Simulation summary

Cs2AlCl5 (C2/m) / r2SCAN+rVV10 / density 3.12 g/cm³ / energy above competing phases 104 meV/atom / cohesive energy 3.57 eV/atom
Sc7Pt2Te2 (Imm2) / DFT (r2SCAN) / bulk modulus 83 GPa